{"formula": "Ba2LaMoO6", "sg": "C2/m", "xc": "r2SCAN+U", "me* (DOS) [m_0]": 2.0, "electron effective density of states (Nc) at 300 K [cm⁻³]": 6.9e+19, "energy difference from the first conduction band to the next with the same spin [eV]": 0.18, "hole effective mass [m_0]": 5.8, "density-of-states mass md* for holes [m_0]": 8.3, "effective density of states at the valence band edge at 300 K [cm⁻³]": 6e+20}
{"formula": "V6O13", "sg": "Fmmm", "xc": "r2SCAN+U", "single-crystal elastic constant C44 [GPa]": 51.4, "single-crystal elastic constant C55 [GPa]": 66.4, "single-crystal elastic constant C66 [GPa]": 54.0}
{"formula": "C6H2CdN2O4", "sg": "P21/c", "xc": "r2SCAN+rVV10 shifted to the HSE06 gap", "direct absorption edge (α = 1 μm⁻¹) [eV]": 4.25, "computed absorption onset energy minus bandgap [eV]": 0.08, "direct absorption edge (α = 10 μm⁻¹) [eV]": 4.34, "589 nm absorption coefficient due to k-conserving transitions [per μm]": 0.00, "η_max of an ideal 0.5 μm thick solar cell (direct transitions only) [%]": 0.0}
{"formula": "Ba₂CuMgMn₂F₁₄", "sg": "P-1", "xc": "r2SCAN+U", "shear modulus G [GPa]": 26.2, "elastic modulus (E) [GPa]": 68.1, "Poisson's ratio": 0.30, "calculated density [g/cc]": 4.65, "bulk modulus (K) [GPa]": 55.2, "universal elastic anisotropy index": 0.64}
{"formula": "Ba5PtN", "sg": "C2/c", "xc": "r²SCAN", "E_f [eV per atom]": -0.51}
{"formula": "Ca₂Ag₄Al₅", "sg": "Immm", "xc": "r²SCAN", "plasma frequency ωp [eV]": 3.87, "√⟨v_F²⟩ [×10⁵ m/s]": 5.97, "bulk resistivity × electron mean free path [×10⁻¹⁶ Ω m²]": 21.3, "ωp,min [eV]": 3.09, "maximum plasma frequency [eV]": 4.26, "ρλ along the most favorable axis [×10⁻¹⁶ Ω m²]": 18.4}
{"formula": "Cs3Cr2Br9", "sg": "P63/mmc", "xc": "r2SCAN+U+rVV10", "EFG tensor eigenvalue Vzz for Cr [×10²¹ V/m²]": -0.133, "electric field gradient asymmetry η at the chromium nucleus": 0.10, "size of the Cr NMR quadrupolar coupling CQ [MHz]": 0.483, "highest Cr NQR frequency [MHz]": 0.242}
{"formula": "AlRhF₆", "sg": "R-3", "xc": "r²SCAN", "E(VB) − E(VB−1) [eV]": 0.01}
{"formula": "CsGeIBr₂", "sg": "P4/mmm", "xc": "r2SCAN+rVV10", "in-plane (ab) electron effective mass [m_0]": 1.0, "electron effective mass me* along the c direction [m_0]": 0.040}
{"formula": "ZnMn4S8", "sg": "F-43m", "xc": "r²SCAN", "magnetic moment at the Mn site [μB]": 3.45}
{"formula": "PbGdCuS₃", "sg": "Cmcm", "xc": "HSE", "computed bandgap [eV]": 2.49}
{"formula": "Zr₅Ni", "sg": "P4/mmm", "xc": "r²SCAN", "L* value": 81, "a* (CIELAB colour)": 0.00, "CIELAB b*": 4, "chroma C*": 4}